Computed values

compound, symmetry, theory, result
TaCs2I4Cl2, "C2/m, No. 12", r²SCAN+rVV10, 5p-projected electron count per Cs site in the occupied bands 6.0; barycentre of the filled part of the Cs 5p band referenced to the valence band edge E_v -8.59 eV; 5d-projected electron count per Ta site in the occupied bands 3.5; 5p-projected electron count per I site in the occupied bands 5.4; barycentre of the filled part of the I 5p band referenced to the valence band edge E_v -2.58 eV; 3p-projected electron count per Cl site in the occupied bands 5.4
C18H10ClN3O3, P-1, r²SCAN+rVV10, 2p-projected electron count per C site in the occupied bands 2.6; barycentre of the filled part of the C 2p band referenced to the valence band edge E_v -5.29 eV; 1s-projected electron count per H site in the occupied bands 0.7; barycentre of the filled part of the H 1s band referenced to the valence band edge E_v -5.99 eV; 2p-projected electron count per O site in the occupied bands 4.4; barycentre of the filled part of the O 2p band referenced to the valence band edge E_v -4.61 eV